gaseous WH2(PH2)Cp / ωB97X-D3(BJ) / dipole moment: 2.43 D
a-Ga-Zn-O (cation ratio Ga:Zn = 2:1), O atom (bonded to 2 Ga and 1 Zn; 3.14 Å from the defect) at an O vacancy holding one H (charge -1; as H on metal; the missing O was bonded to 2 Ga and 1 Zn; nearest metals Ga at 1.6 Å, Zn at 1.8 Å, Ga at 3.1 Å, Zn at 3.4 Å and Ga at 3.5 Å) / LAK on r2SCAN geometries (remark: such values missed their lab check; a learned potential made the glass; metals trap two of the electrons) / ¹⁷O QCC (C_Q): 4.31 MHz
GaP (F-43m) with Ge on 3.12% of the Ga sites (7.7×10²⁰ cm⁻³), periodic array of neutral dopants, at the undoped r2SCAN lattice, no spin-orbit coupling / LAK on r2SCAN geometries (remark: not checked against measurements) / theoretical undoped host band gap: 2.245 eV
amorphous In-Zn oxide (In:Zn = 1:5), O atom (of a hydroxyl; neighbours Zn at 1.99 Å (which has 4 O), Zn at 2.04 Å (4 O), Zn at 2.16 Å (5 O); H at 1.024 Å; 1.02 Å from the defect) at interstitial H (charge +1; as a hydroxyl; nearest metals Zn at 2.2 Å, Zn at 2.4 Å, Zn at 2.5 Å, Zn at 2.6 Å and Zn at 3.0 Å) / r2SCAN with half a core hole (remark: such values missed their lab check; a learned potential made the glass; includes a lasting rearrangement of the glass) / O K-edge NEXAFS onset shift referenced to the same atom without the defect: 1.59 eV / O K-edge NEXAFS centroid shift referenced to the same atom without the defect: 1.58 eV
wurtzite AlN (P63mc), Ge on Al's site next to interstitial H, charge +1, spin 1/2, about Cs symmetry, nucleus: Al with 4 N at 1.88 to 1.90 Å, 3.96 Å from the atom with the most spin / HSE06 (remark: this charge is never the stable one; the isotropic part lacks core polarization) / isotropic hyperfine parameter a for ²⁷Al: 28.2 MHz / axial part b of the aluminum-27 hyperfine interaction (A∥ = A_iso + 2b): 2.83 MHz
HfZrO4 (P21), Pt on Zr's site, an ordered alloy / r2SCAN (remark: the spin is unsure) / on-site magnetic moment of Pt in the +3 charge state, integrated over the PAW sphere: 0.33 Bohr magnetons / on-site magnetic moment of Pt in the +1 charge state, integrated over the PAW sphere: 0.34 Bohr magnetons / on-site magnetic moment of Pt in the -1 charge state, integrated over the PAW sphere: 0.62 Bohr magnetons
vacancy-compensated Sc-doped Pca2₁ Hf₀.₂₅Zr₀.₇₅O₂, Sc on 12.5% of cation sites and vacancies on 3.12% of O sites, stress-free, one quasi-random Zr21Hf7Sc4O62 cell, single domain, axis 1 the long one and 3 along the polarization as counted from fluorite / r2SCAN (remark: not checked against measurements) / second-order elastic constant C44: 67 GPa / second-order elastic constant C55: 52 GPa / second-order elastic constant C66: 86 GPa
clean Ti(0001), reaction CoCp(CO)2 → Co(C5H5)(CO)* + CO* (dissociative adsorption), 1.19 nm² cell / r2SCAN+rVV10 (remark: r2SCAN+rVV10's magnetism here may be an artefact) / transition-state interatomic distance of the Co–C bond broken in the reaction: 3.02 Å / lower bound on the size of the imaginary frequency along the reaction coordinate at the TS: 212 cm-1
the gas-phase silylation Mo(CH2CHCH2)Cp(CO)2 + Si2Cl6 → Mo(SiCl3)Cp(CO)2 + SiCl3CH2CHCH2 / transition-state theory with Eckart tunneling on PBE0-D3(BJ)//ωB97X-D3(BJ) (remark: not checked against measurements) / log10(k_∞/cm³ molecule⁻¹ s⁻¹) at 100 °C: -40.7 / log10(k_∞/cm³ molecule⁻¹ s⁻¹) at 200 °C: -35.6 / log10(k_∞/cm³ molecule⁻¹ s⁻¹) at 300 °C: -32.2 / log10(k_∞/cm³ molecule⁻¹ s⁻¹) at 400 °C: -29.8
carborundum (#186), 6H polytype, in tension along [2-1-10], other stresses relaxed / r2SCAN / length of the most stretched Si–C bond at 27.5% tensile strain: 2.180 Å / length of the most stretched Si–C bond at 30% tensile strain: 2.208 Å / length of the most stretched Si–C bond at 32.5% tensile strain: 2.234 Å / length of the most stretched Si–C bond at 35% tensile strain: 2.261 Å / length of the most stretched Si–C bond at 37.5% tensile strain: 2.290 Å
clean Rh(111), Cl atom (bonded to In, and to Rh of the surface; one of 3 alike) of intact adsorbed InCl3, coverage 1.01 per nm² / RPBE ΔSCF on r2SCAN+rVV10 geometries (remark: not checked against measurements; at best metastable, as a reacted form is lower) / Cl 2p3/2 binding energy shift relative to Cl bonded to In in gas-phase InCl₃ (work function of the adsorbate-free surface added): -3.14 eV
amorphous Al2O3 between Mo(110) electrodes with 6.2 more O per nm², O atom (bonded to 3 Al at 1.73 to 1.90 Å; bonded to the added Al; 2.8 Å into the amorphous Al2O3 from the electrode's outer plane) at Al on Mo's site (1.0 Å outside the electrode's outer plane) in a stack / PBEsol ΔSCF on r2SCAN geometries (remark: atoms' shifts narrowly missed their lab check; one small model of the interface; the stack has a lower, rebuilt form; the oxide's binding energies are probably too high) / O 1s CEBE (zero at E_F, scale calibrated to one measured line): 531.62 eV
bare Ge(100), with buckled dimers (p(2×2)), Si atom (in Cl3Si; bonded to 3 Cl, and to Ge of the surface) of the adsorbed product of the step SiCl3* → SiCl2* + Cl* (earlier: Si2Cl6 dissociates at its bond to SiCl3; SiCl3 = trichlorosilyl), coverage 0.78 per nm² / PBEsol ΔSCF on r2SCAN+rVV10 geometries (remark: its lab check passed, but had no case like this; the product may have lower forms) / Si 2p3/2 BE (vs. E_vac of the adsorbate-free surface, one-point calibration to experiment): 106.83 eV
beryllium selenide (#216), in shear on (111) along [-1-12], other stresses relaxed / r2SCAN / strain normal to the shear plane at 1.4% shear strain: 0.0 % / strain normal to the shear plane at 3.5% shear strain: 0.0 % / strain normal to the shear plane at 7% shear strain: 0.2 % / strain normal to the shear plane at 10.5% shear strain: 0.5 % / strain normal to the shear plane at 14% shear strain: 0.9 % / strain normal to the shear plane at 17.5% shear strain: 1.4 %
diamond cubic elemental silicon, defect pair of carbon on a lattice site and gold on a lattice site, in its lowest form at each charge / HSE06 / lowest principal elastic dipole moment at charge 0 (positive sign: defect expands the lattice): -22.9 eV / second-largest principal component of the elastic dipole tensor for charge state 0 (positive if the defect expands the lattice): -15.1 eV / largest principal value of the elastic dipole tensor in charge state 0 (positive for lattice expansion): -2.6 eV
regular Ge-Ge bond with added NH near the interface of nitrided GeO2 on Ge(001), 1.1 Å into the Ge from interface 2 / r2SCAN (remark: one site in one model; one charge is only metastable; a lower structure may be missing; the defect moves or rebonds away from this site; its rebonding leaves an atom further out short of a bond; the same calculation in HSE06 missed its lab check) / energy of the +2/0 charge transition level above the valence-band maximum of germanium: -0.54 eV